DFT results

Ni₃AuIn₂ [P6̄m2]; DFT (r2SCAN); DOS within ~0.4 eV of EF 0.672 states/eV per atom
Sc₃NiAu₂ [P4/mmm], platinum at the nickel position (PtNi), substituted fraction x = 1/4; hybrid DFT (HSE06); DOS within ~0.4 eV of EF 0.515 states/eV per atom
Sc2AuAl3 [R-3m], Pd substituting for Au, 1 in 8; TASK; DOS within ~0.4 eV of EF 0.592 states/eV per atom
HfIrRhSn [I4̄m2], tantalum at the hafnium position (TaHf), substituted fraction x = 1/8; mBEEF; DOS within ~0.4 eV of EF 0.475 states/eV per atom
Sc8As3Te3Se [R-3m], neutral Te vacancy, 30-atom cell; DFT (PBEsol); DOS within ~0.4 eV of EF 0.586 states/eV per atom
Hf3SnN2 [P63/mmc]; DFT (PBEsol); DOS within ~0.4 eV of EF 0.298 states/eV per atom
ScZrPSe [R3m], neutral Se vacancy, 52-atom cell; DFT (r2SCAN); DOS within ~0.4 eV of EF 0.369 states/eV per atom
FeSi [Pm-3m], Ge substituting for Fe, 1 in 16; DFT (LDA); DOS within ~0.4 eV of EF 0.593 states/eV per atom
Ti₂ZrMoSe₃S₅ [Cm]; rVV10; DOS within ~0.4 eV of EF 0.443 states/eV per atom; near-EF spin polarization 28.90 %; largest single-site spin moment (m_max) 1.112 μB; excess enthalpy over a mechanical mixture of C2/m Ti₂ZrMoSe₈ and C2/m Ti₂ZrMoS₈ -0.122 meV/atom
Ir₆InAl [P4/mmm]; HISS; DOS within ~0.4 eV of EF 0.646 states/eV per atom
A15 V₃Co, niobium at the vanadium position (Nb_{V}), substituted fraction x = 1/24; GAM; DOS within ~0.4 eV of EF 1.117 states/eV per atom
HfPdZn₄ [P4/mmm]; WC; DOS within ~0.4 eV of EF 0.456 states/eV per atom
NaCl-type uranium antimonide, neutral uranium vacancy defect (VU), 32 atoms/cell; DFT (r2SCAN); DOS within ~0.4 eV of EF 1.167 states/eV per atom; near-EF spin polarization 79.02 %; largest single-site spin moment (m_max) 2.522 μB
La₂PTe [R3̄m], iodine at the tellurium position (ITe), substituted fraction x = 1/7; DFT (LDA); DOS within ~0.4 eV of EF 0.398 states/eV per atom
Zr₈RhPd₃ [P4/mmm], cadmium at the palladium position (CdPd) (site 2 of 2), substituted fraction x = 1/12; BEEF-vdW; DOS within ~0.4 eV of EF 0.789 states/eV per atom
Nb₃W₅ [Im3̄m]; r2SCAN+rVV10; DOS within ~0.4 eV of EF 0.502 states/eV per atom